DFT results

| Compound | Space group | System | Theory | Remark | Volume [Å³ per atom] |
|---|---|---|---|---|---|
| C16H10ZnN4S4 | C2 | -1% biaxial strain in the (010) plane | MACE-MPA-0+D3(BJ) (machine-learned potential) | doubtful: it relaxed to a cell whose proportions differ from the given one's by over 8% | 12.4 |